DFT results

Compound  System  Theory  Remark  ΔH relative to AbA BcB [meV per unit cell]  van der Waals gap (distance between facing atomic planes) [Å]
bilayer of WSSe (S-W-Se from the bottom) on WSSe (Se-W-S from the bottom) midway between AbA BcB and AbA CaC stacking  under 2 GPa of vertical compressive stress, atomic planes lettered upward, capitals mark anions  LDA  not checked against measurements  33.28  2.827